Calculated properties

Crystal, Symmetry, Case, Theory, Remark, Result
Ag₇Ge, "Fm-3m, no. 225", under biaxial strain of +0.5% in the (001) plane, hybrid DFT (HSE06), -, calculated band gap 0.0 eV
WIr2Co, Ama2, -, DFT (r2SCAN), -, cell length a 4.305 Å; unit cell dimension b 9.356 Å; lattice parameter c 5.375 Å; crystal density 19.24 g cm⁻³; mean nearest-neighbor separation 2.611 Å
Ca2BiI, P3m1, -, DFT (PBEsol), without LO-TO splitting, highest-frequency Γ mode without LO–TO splitting 205 cm^-1
CrPt4RhP, P4/mmm, -, DFT (PBEsol), -, wavenumber of the lowest-lying optical phonon at the Brillouin zone centre (negative if imaginary) 68.99 cm^-1